Simulation summary

Q: What does r2SCAN-D4//ωB97X-D3(BJ) give for the gas-phase dissociative ionization e⁻ + Sn(SiH3)3 → Sn(SiH3)2⁺ (rearranged) + SiH3 + 2 e⁻ (remark: not checked against measurements)?
A: The thermodynamic energy threshold E_thr at 0 K is 9.28 eV.

Task: estimate the r2SCAN-D4//ωB97X-D3(BJ) result for the gas-phase dissociative ionization e⁻ + ScCl3(SMe2) → ScCl2(SMe2) + Cl⁺ + 2 e⁻ (remark: not checked against measurements).
Answer: thermodynamic energy threshold E_thr at 0 K 18.43 eV

Task: estimate the CCSD(T)//ωB97X-D3(BJ) result for the gas-phase dissociative electron attachment e⁻ + MgHEt → MgH⁻ + C2H5 (remark: not checked against measurements).
Answer: thermodynamic energy threshold E_thr at 0 K 1.57 eV

Task: estimate the r2SCAN-D4//ωB97X-D3(BJ) result for the gas-phase dissociative electron attachment e⁻ + GeMe(OH) → Ge(OH) + CH3⁻ (remark: not checked against measurements).
Answer: thermodynamic energy threshold E_thr at 0 K 2.73 eV

Task: estimate the r2SCAN-D4//ωB97X-D3(BJ) result for the gas-phase dissociative electron attachment e⁻ + MoMe(CO)2 → MoMe(CO)⁻ + CO (remark: not checked against measurements; a ground state's spin is unsure).
Answer: thermodynamic energy threshold E_thr at 0 K 1.09 eV

Q: What does r2SCAN-D4//ωB97X-D3(BJ) give for the gas-phase dissociative ionization e⁻ + MoCl4(OMe) → MoCl4 + OCH3⁺ (rearranged) + 2 e⁻ (remark: not checked against measurements)?
A: The thermodynamic energy threshold E_thr at 0 K is 9.71 eV.

Q: What does ωB97M-V//ωB97X-D3(BJ) give for the gas-phase dissociative electron attachment e⁻ + MoOCl(NMe2) → MoOCl + NMe2⁻ (remark: not checked against measurements; a ground state's spin is unsure)?
A: The thermodynamic energy threshold E_thr at 0 K is 2.84 eV.

Task: estimate the r2SCAN-D4//ωB97X-D3(BJ) result for the gas-phase dissociative ionization e⁻ + Si(NH2)(NMe2)2 → Si(NMe2)2 + NH2⁺ + 2 e⁻ (remark: not checked against measurements).
Answer: thermodynamic energy threshold E_thr at 0 K 13.67 eV

Q: What does r2SCAN-D4//ωB97X-D3(BJ) give for the reaction InFBr2(g) + e⁻ → InBr2⁻(g) + F(g) (remark: not checked against measurements)?
A: The thermodynamic energy threshold E_thr at 0 K is 1.21 eV.

Task: estimate the B2GP-PLYP-D3(BJ)//ωB97X-D3(BJ) result for the gas-phase dissociative electron attachment e⁻ + SnMe2(OMe) → SnMe(OMe)⁻ + CH3 (remark: not checked against measurements).
Answer: thermodynamic energy threshold E_thr at 0 K 0.52 eV

Q: What does PBE0-D3(BJ)//ωB97X-D3(BJ) give for the gas-phase dissociative electron attachment e⁻ + GeMe3(OSiMe3) → GeMe2(OSiMe3) + CH3⁻ (remark: not checked against measurements)?
A: The thermodynamic energy threshold E_thr at 0 K is 3.42 eV.

Q: What does B2GP-PLYP-D3(BJ)//ωB97X-D3(BJ) give for the dipolar dissociation (DD) channel e⁻ + CH3CF2 → F⁻ + [CH3CF]⁺ + e⁻ (gas phase) (parent molecule: 1,1-difluoroethyl radical) (remark: not checked against measurements)?
A: The thermodynamic energy threshold E_thr at 0 K is 10.17 eV.

Q: What does PBE0-D3(BJ)//ωB97X-D3(BJ) give for the gas-phase dissociative ionization e⁻ + Mg(NH2)(OiPr) → Mg(OiPr)⁺ (rearranged) + NH2 + 2 e⁻ (remark: not checked against measurements)?
A: The thermodynamic energy threshold E_thr at 0 K is 10.50 eV.

Q: What does r2SCAN-D4//ωB97X-D3(BJ) give for the gas-phase dissociative ionization e⁻ + MoO2MeCl → MoO2Cl + CH3⁺ + 2 e⁻ (remark: not checked against measurements)?
A: The thermodynamic energy threshold E_thr at 0 K is 13.06 eV.

Task: estimate the PBE0-D3(BJ)//ωB97X-D3(BJ) result for the reaction MoS3(g) + e⁻ → MoS2⁻(g) + S(g) (remark: not checked against measurements).
Answer: thermodynamic energy threshold E_thr at 0 K 1.52 eV

Task: estimate the r2SCAN-D4//ωB97X-D3(BJ) result for the gas-phase dissociative electron attachment e⁻ + SiCpMe2 → SiMe2 + Cp⁻ (remark: not checked against measurements).
Answer: thermodynamic energy threshold E_thr at 0 K 0.48 eV

Q: What does CCSD(T)//ωB97X-D3(BJ) give for the dissociative (e,2e) reaction of gas-phase InI yielding In⁺ and atomic I (remark: not checked against measurements)?
A: The thermodynamic energy threshold E_thr at 0 K is 8.89 eV.

Task: estimate the ωB97M-V//ωB97X-D3(BJ) result for the HfF3 + H⁻ channel of DEA to gaseous HfHF3 (remark: not checked against measurements).
Answer: thermodynamic energy threshold E_thr at 0 K 2.69 eV

Q: What does PBE0-D3(BJ)//ωB97X-D3(BJ) give for gas-phase dissociative electron capture by [TaCl5(thf)] producing Cl⁻ and neutral [TaCl4(thf)] (thf: tetrahydrofuran) (remark: not checked against measurements)?
A: The thermodynamic energy threshold E_thr at 0 K is 0.18 eV.

Q: What does CCSD(T)//ωB97X-D3(BJ) give for the gas-phase dissociative electron attachment e⁻ + AsMe2(NCO) → AsMe(NCO) + CH3⁻ (remark: not checked against measurements)?
A: The thermodynamic energy threshold E_thr at 0 K is 2.67 eV.

Q: What does r2SCAN-D4//ωB97X-D3(BJ) give for the process e⁻ + Sc(SiH3)Cl2 → ScCl2 + SiH3⁻ (dissociative attachment, gas phase) (remark: not checked against measurements)?
A: The thermodynamic energy threshold E_thr at 0 K is 1.05 eV.

Q: What does PBE0-D3(BJ)//ωB97X-D3(BJ) give for e + GaHF → F + GaH+ + 2e (dissociative ionization, gas phase) (remark: not checked against measurements)?
A: The thermodynamic energy threshold E_thr at 0 K is 12.36 eV.

Task: estimate the B2GP-PLYP-D3(BJ)//ωB97X-D3(BJ) result for the gas-phase dissociative electron attachment e⁻ + Mg(NH2)(OtBu) → Mg(NH2)⁻ + OtBu (remark: not checked against measurements).
Answer: thermodynamic energy threshold E_thr at 0 K 3.28 eV

Q: What does PBE0-D3(BJ)//ωB97X-D3(BJ) give for the reaction GaHFCl(g) + e⁻ → GaHF⁻(g) + Cl(g) (remark: not checked against measurements)?
A: The thermodynamic energy threshold E_thr at 0 K is 2.64 eV.

Task: estimate the r2SCAN-D4//ωB97X-D3(BJ) result for the gas-phase dissociative ionization e⁻ + Ru(acac)2(CO)2 → Ru(acac)(CO)2⁺ + acac + 2 e⁻ (acac: acetylacetonato) (remark: not checked against measurements).
Answer: thermodynamic energy threshold E_thr at 0 K 10.80 eV

Task: estimate the ωB97M-V//ωB97X-D3(BJ) result for the gas-phase dissociative electron attachment e⁻ + TeMe(CF3) → Te(CF3)⁻ + CH3 (remark: not checked against measurements).
Answer: thermodynamic energy threshold E_thr at 0 K -0.27 eV

Task: estimate the r2SCAN-D4//ωB97X-D3(BJ) result for the electron-induced ionization and fragmentation of an isolated RuH2(PF3)3 molecule into a rearranged RuH2(PF3)2⁺ ion and a neutral PF3 fragment (2 outgoing electrons) (remark: not checked against measurements).
Answer: thermodynamic energy threshold E_thr at 0 K 10.21 eV

Q: What does B2GP-PLYP-D3(BJ)//ωB97X-D3(BJ) give for dissociative electron capture by gaseous W(C6H6)(CO)2 to form the W(C6H6)(CO)⁻ anion and neutral CO (remark: not checked against measurements; a ground state's spin is unsure)?
A: The thermodynamic energy threshold E_thr at 0 K is 1.51 eV.

Task: estimate the r2SCAN-D4//ωB97X-D3(BJ) result for the reaction CFCl(g) + e⁻ → CF⁻(g) + Cl(g) (remark: not checked against measurements).
Answer: thermodynamic energy threshold E_thr at 0 K 2.80 eV

Q: What does PBE0-D3(BJ)//ωB97X-D3(BJ) give for the gas-phase dissociative electron attachment e⁻ + FeCp(SiH3)(CO) → FeCp(SiH3)⁻ + CO (remark: not checked against measurements)?
A: The thermodynamic energy threshold E_thr at 0 K is -0.09 eV.

Task: estimate the ωB97M-V//ωB97X-D3(BJ) result for the gas-phase dissociative ionization e⁻ + LaCl3(NHMe2) → LaCl3⁺ + HNMe2 + 2 e⁻ (remark: not checked against measurements).
Answer: thermodynamic energy threshold E_thr at 0 K 11.56 eV

Task: estimate the r2SCAN-D4//ωB97X-D3(BJ) result for the gas-phase dissociative ionization e⁻ + SnMe(NMe2)2 → SnMe(NMe2)⁺ + NMe2 + 2 e⁻ (remark: not checked against measurements).
Answer: thermodynamic energy threshold E_thr at 0 K 8.35 eV